Calculated properties

- Al$_{2}$Se$_{5}$ [C2/m], under 3 GPa pressure: HSE06+D3 calculated E$_{g}$ 2.07 eV
- PtMg$_{2}$O$_{4}$ [Cmmm]: MACE-MPA-0 (machine-learned potential) average volume per atom 11.5 Å^3/atom
- FeNi$_{2}$ [P2/m], [010]–[001] shear strain: +5.4%: DFT (PBEsol) density of states N(E) averaged over approximately E$_{F}$ ± 0.2 eV 0.927 states/eV per atom, DOS spin polarization near E$_{F}$ -62.90 %, maximum site-projected spin moment 2.593 Bohr magnetons, ΔE vs. the undeformed cell 7.482 meV atom⁻¹, shear stress τ 4.132 GPa
- CoPd7Si2 [I4/mmm]: MACE-MPA-0 (machine-learned potential) average volume per atom 15.2 Å^3/atom